RuOs3Si4 (R3); DFT (r2SCAN) (remark: without LO-TO splitting); ω_max(Γ) 472 cm-1
monoclinic BiNdO4 (C2/c, monoclinic); DFT (r2SCAN) (remark: without LO-TO splitting); ω_max(Γ) 637 cm-1